Simulation summary

PbHgSe2, sheet, -1.5% biaxial strain in its plane / r²SCAN / reciprocal of the direction-averaged inverse hole effective mass 0.138 m₀ / strain energy 3.902 meV atom⁻¹ / average in-plane stress σ2D (+ tensile, − compressive) -1.020 N/m
YTeI, sheet / PBEsol / reciprocal of the direction-averaged inverse hole effective mass 0.506 m₀ / average two-dimensional elastic modulus E2D 29.26 N/m
tetragonal Ba2CaWO6 (I4/m) / vdW-DF (remark: doubtful) / reciprocal of the direction-averaged inverse hole effective mass 2.425 m₀
1T-HfSe2 / r2SCAN+rVV10 / reciprocal of the direction-averaged inverse hole effective mass 0.396 m₀
Au2BiScO4 (P-3m1) / vdW-DF-cx / reciprocal of the direction-averaged inverse hole effective mass 1.351 m₀
trigonal MgZn7S6Se2 (P3m1), +3% biaxial strain in the (0001) plane / r2SCAN+rVV10 / reciprocal of the direction-averaged inverse hole effective mass 0.470 m₀
MgI2, two-dimensional structure / PBE / reciprocal of the direction-averaged inverse hole effective mass 0.637 m₀
YSc2AlN4 (C2) / PBEsol (remark: doubtful: the gap is so narrow that the bands may be inverted) / reciprocal of the direction-averaged inverse hole effective mass 0.319 m₀
InAlO3 (R32), -2.25% biaxial strain in the (11-20) plane, other dimensions held / PBE (remark: doubtful) / reciprocal of the direction-averaged inverse hole effective mass 1.264 m₀
cubic perovskite LaAlO3, +0.5% biaxial strain in the (001) plane / PBE (remark: doubtful) / reciprocal of the direction-averaged inverse hole effective mass 0.909 m₀
tetragonal BaSrHf2O6 (P4/mmm) / PBEsol (remark: doubtful) / reciprocal of the direction-averaged inverse hole effective mass 1.215 m₀
trigonal GeSi2 (P-3m1) / r²SCAN / reciprocal of the direction-averaged inverse hole effective mass 0.182 m₀